{"compound": "Ga1 Ge1 Pt2 Sr1 (1 0 0) surface", "space_group": "#129", "system": "slab thickness = 6.5 Å", "method": "PBEsol", "workfunction [eV]": 3.73}
{"compound": "Pt7 Rh2 (10-10) surface", "space_group": "#162", "system": "slab thickness = 8.2 Å", "method": "HSE06", "workfunction [eV]": 5.18}
{"compound": "Y2CuTe", "system": "(010) film, about 11 Å thick (on the ordered crystal's own axes), with S for the outermost Te", "method": "GAM", "workfunction [eV]": 3.22}
{"compound": "Sc3Ir2Ga4", "space_group": "C2/m", "system": "(110) surface, 7.8 Å film", "method": "r²SCAN+SOC", "workfunction [eV]": 4.27}
{"compound": "Ag5 Ga4 (1 0 0) surface", "space_group": "#139", "system": "slab thickness = 9.9 Å", "method": "r2SCAN", "workfunction [eV]": 4.15}
{"compound": "Rh2 Ru1 (0 0 1) surface", "space_group": "#139", "system": "slab thickness = 11.3 Å", "method": "r²SCAN+SOC", "workfunction [eV]": 4.76}
{"compound": "Ga2 Ir1 Sc1 (1 1 0) surface", "space_group": "#63", "system": "slab thickness = 3.8 Å", "method": "r²SCAN+rVV10", "workfunction [eV]": 3.93}
{"compound": "Al4 Au1 Pd1 (1 0 1) surface", "space_group": "#123", "system": "slab thickness = 13.7 Å", "method": "TM", "workfunction [eV]": 4.37}
{"compound": "Ag1 Br1 Cl1", "system": "Br_{Cl}^{0} in a sheet, periodic cell with 36 atoms", "method": "optB88-vdW", "remark": "doubtful", "workfunction [eV]": 6.27}
{"compound": "Ba2 Bi2 S1 Y2 (1 0 0) surface", "space_group": "#139", "system": "slab thickness = 12.9 Å", "method": "BEEF-vdW", "workfunction [eV]": 2.90}
{"compound": "Au1 Zr3 (1 1 0) surface", "space_group": "#123", "system": "slab thickness = 4.5 Å", "method": "r²SCAN+SOC", "workfunction [eV]": 3.94}
{"compound": "RuAsTe", "space_group": "P21/c", "system": "(001) surface, 8.8 Å film", "method": "HLE16", "workfunction [eV]": 5.60}
{"compound": "Ru1 Ti2 (1 0 0) surface", "space_group": "#139", "system": "slab thickness = 7.6 Å", "method": "r²SCAN+rVV10", "workfunction [eV]": 3.70}
{"compound": "Co2 Ge3 (0 1 0) surface", "space_group": "#15", "system": "slab thickness = 4.9 Å", "method": "r2SCAN", "workfunction [eV]": 4.74}
{"compound": "As2 Mn1 Sc6", "system": "(10-10) film, around 12 Å in thickness, indices relative to the ordered structure's axes", "method": "HSE06", "workfunction [eV]": 2.84}
{"compound": "Sr3Ca4Zn", "space_group": "P4/mmm", "system": "(110) surface, 13.7 Å film", "method": "HSE06", "workfunction [eV]": 2.69}
{"compound": "La1 Pt1 (1 0 0) surface", "space_group": "#63", "system": "slab thickness = 5.9 Å", "method": "r2SCAN", "workfunction [eV]": 3.20}
{"compound": "Mg2 Rh1 Sr1 (11-20) surface", "space_group": "#160", "system": "slab thickness = 4.6 Å", "method": "PBEsol", "workfunction [eV]": 3.15}
{"compound": "Cr1 Mo1 (1 1 0) surface", "space_group": "#227", "system": "slab thickness = 8.5 Å", "method": "r2SCAN", "workfunction [eV]": 4.67}
{"compound": "B1 Ir1 (1 0 0) surface", "space_group": "#63", "system": "slab thickness = 6.0 Å", "method": "PBEsol", "workfunction [eV]": 5.19}
{"compound": "Cr1 Rh8 (1 1 0) surface", "space_group": "#139", "system": "slab thickness = 11.3 Å", "method": "mBEEF", "workfunction [eV]": 4.89}
{"compound": "La1 Mg1 Zn1 (10-10) surface", "space_group": "#189", "system": "slab thickness = 6.4 Å", "method": "r2SCAN", "workfunction [eV]": 2.71}
{"compound": "Sc5SiTe4", "space_group": "I4/m", "system": "(100) surface, 18.2 Å film", "method": "HSE12s", "workfunction [eV]": 3.07}
{"compound": "Ag5 Au6 In1", "system": "(001) film, thickness ≈ 12 Å, indexed as {110} in the underlying tetragonal cell", "method": "PBEsol", "workfunction [eV]": 4.69}
{"compound": "WPd5Cu4", "space_group": "P4/mmm", "system": "(110) surface, 7.9 Å film", "method": "HSE06", "workfunction [eV]": 4.79}
{"compound": "Pb2 U1 (1 0 0) surface", "space_group": "#65", "system": "slab thickness = 4.5 Å", "method": "LDA", "workfunction [eV]": 4.13}
{"compound": "Nb10 Ti1 (0 0 1) surface", "space_group": "#12", "system": "slab thickness = 6.2 Å", "method": "HSE06", "workfunction [eV]": 3.71}
{"compound": "Ir1 Nb1 Sr1 (1 0 0) surface", "space_group": "#129", "system": "slab thickness = 4.5 Å", "method": "MS-PBEl", "workfunction [eV]": 2.26}
{"compound": "Li1 Pd1 Sc1 Sn1 (1 1 0) surface", "space_group": "#216", "system": "slab thickness = 6.8 Å", "method": "PBEsol", "workfunction [eV]": 3.09}
{"compound": "C1 Nb1 Ta3 (1 1 0) surface", "space_group": "#12", "system": "slab thickness = 6.3 Å", "method": "PBEsol", "workfunction [eV]": 3.71}
{"compound": "Al3 Ge2 Sc3 Zn1 (10-10) surface", "space_group": "#189", "system": "slab thickness = 17.6 Å", "method": "r2SCAN", "workfunction [eV]": 3.37}
{"compound": "La1 P1 Sc1 (1 0 0) surface", "space_group": "#139", "system": "slab thickness = 6.3 Å", "method": "HSE06", "workfunction [eV]": 2.96}